First-principles data

According to LDA, NpAsS in P4/nmm, #129 has a net magnetization of 1.17 Bohr magnetons per atom.
At the HSE06 level, MnPd3Pt2 in C2, #5 (remark: not the ground state) shows a net magnetization of 1.02 Bohr magnetons per atom.
At the PBEsol level, CePt in Cmcm shows a net magnetization of 0.19 Bohr magnetons per atom.
According to LDA, Mn2AlZn in P4/mmm has a net magnetization of 1.11 Bohr magnetons per atom.
At the PBEsol level, the (100) face of LaFeIrSi2 in I-4m2, #119 (t_film = 6.1 Å) (remark: doubtful) shows a net magnetization of 0.23 Bohr magnetons per atom.
At the vdW-DF-C09 level, Mn9SiGe2 in P-3m1, #164 shows a net magnetization of 1.68 Bohr magnetons per atom.
According to r2SCAN, Co3Ag3Cu in R3m, #160 has a net magnetization of 0.81 Bohr magnetons per atom.
According to PBEsol, the (110) surface of MnFe3Ni in I4mm (9.8 Å film) (remark: doubtful) has a net magnetization of 1.46 Bohr magnetons per atom.